{"formula": "a-SiO2 slab with 4.1 surface OH per nm²", "case": "reaction O-H* + MoCl5 → O-MoCl4* + HCl at a full inhibitor layer of phenylphosphonic acid (bound by PhPO3H2 + OH* → PC6H6O3* + H2O; 3.4 per nm²), less one molecule per cell,, A = 1.45 nm² per cell", "xc": "r2SCAN+rVV10", "remark": "not checked against measurements; from a constrained structure, not a true saddle; one patch of a glass that a learned potential made; the slab has a lower form", "apparent barrier (transition state vs. separated reactants) [eV]": 0.43, "activation barrier from the adsorbed state [eV]": 2.23, "ΔE_TS, inhibited minus uninhibited surface, each at its best site [eV]": 0.84}
{"formula": "germanium", "case": "Pt on a lattice site, at the measured lattice, charge -2, atom: Ge with 1 Pt at 2.36 Å and 3 Ge at 2.42 to 2.49 Å, 2.4 Å from the defect", "xc": "r2SCAN ΔSCF", "remark": "such values missed their lab check; one k-point can split like atoms by about 0.3 eV", "ΔBE(Ge 2p) vs. defect-free bulk [eV]": -0.68, "initial-state contribution to the Ge 2p core-level shift relative to the perfect crystal [eV]": -0.61, "final-state contribution to the Ge 2p core-level shift relative to the perfect crystal [eV]": -0.07}
{"formula": "CH3C(O)2CHC(CH)O + O → CH3C(O)2CHC(C)O + OH reaction with all species adsorbed on Mo(110)", "xc": "rev-vdW-DF2", "remark": "not checked against measurements", "ΔE_r (each adsorbed species calculated separately) [eV]": 0.80}
{"formula": "OsO + O⁺ + 2e⁻ channel in the electron ionization of gas-phase OsO2", "xc": "PBE0-D3(BJ)//ωB97X-D3(BJ)", "remark": "not checked against measurements; a ground state's spin is unsure; lacks the spin-orbit correction", "thermodynamic threshold energy at 0 K [eV]": 20.27}
{"formula": "Pca2₁ Hf0.5Zr0.5O2 with 3.12% Ca on cation sites, compensated by vacancies on 1.56% of O sites", "case": "Zr16Hf15CaO63 SQS supercell, one configuration, matched to the polar phase's (001) plane at -1% biaxial strain, own lowest-energy orientation", "xc": "DFT-LDA", "remark": "not checked against measurements", "theoretical band-gap energy (counting any defect levels) [eV]": 3.56}
{"formula": "amorphous In-Ga-Zn oxide (In:Ga:Zn = 2:1:3)", "case": "In atom (bonded to 6 O; 3.65 Å from the defect) at an O vacancy holding two H (charge 0; as two H on metals; the missing O was bonded to 1 In and 2 Zn; nearest metals Zn at 2.2 Å, In at 2.2 Å, Zn at 2.4 Å, In at 2.9 Å and Zn at 3.2 Å)", "xc": "LAK on r2SCAN geometries", "remark": "such values missed their lab check, which had only other elements; a learned potential made the glass", "indium-115 quadrupolar coupling C_Q [MHz]": -213}
{"formula": "Si(100)(2×1)-H, one H atop each dimer atom", "case": "etch step (*Si)2SiF2 + HF(g) → (*Si)SiF3 + *SiH (HF breaking the Si-Si back bond; once the site has reacted with 1 HF), surface area of 1.18 nm² per cell", "xc": "HSE06-D3(BJ)//r2SCAN+rVV10", "remark": "not checked against measurements", "energy of adsorption before the reaction step (negative if bound) [eV]": -0.25, "E(product) − E(separated reactants) [eV]": -1.06}
{"formula": "the reaction Si3H8* → SiH3SiH2SiH2* + H* on Si-terminated tetragonal MoSi2(112) precovered with 12.1 O per nm²", "case": "1.24 nm² cell", "xc": "optB88-vdW//rev-vdW-DF2", "remark": "the same calculation in rev-vdW-DF2 missed its lab check on clean surfaces' barriers; the surface itself rearranges; the layer has a lower arrangement that the search missed; may include a further rebuilding of the surface; the saddle is mainly another motion than the bond's breaking", "activation energy (E_a) relative to the adsorbed reactant state [eV]": 0.91, "reverse barrier referenced to the products adsorbed separately [eV]": 1.03}